{"compound": "4H-SiC(000-1), with one H on each top C atom", "system": "etch step (*Si)2CH2 + H(g) → (*Si)CH3 + *Si• (H• breaking the C-Si back bond, from the C side; once the site has reacted with 1 H2), 0.98 nm² cell", "method": "r2SCAN+rVV10", "remark": "not checked against measurements; on the hexagonally stacked one of this polytype's two terraces", "adsorption energy before reaction (negative if bound) [eV]": -0.09, "reaction energy (from the separated reactants to the product) [eV]": -1.67}
{"compound": "hexagonal La2O3", "system": "zinc-for-lanthanum substitution (Zn_{La}), charge -2, spin 1/2, about Cs symmetry, nucleus: La with 7 O at 2.39 to 2.73 Å, 5.54 Å from the atom with the most spin", "method": "HSE06", "remark": "this charge is never the stable one; the isotropic part lacks core polarization", "isotropic ¹³⁹La hyperfine coupling a [MHz]": 26.5, "axial ¹³⁹La hyperfine coupling b (A∥ = a + 2b) [MHz]": 0.92}